With DFT (r2SCAN), we obtain for YbMgGa4 (P-6m2) an intrinsic resistivity at 300 K of 23.0 uOhm cm.

Calculations on D022 Ni3Ta (#139) with PBEsol + SOC yield an intrinsic resistivity at 300 K of 9.8 uOhm cm.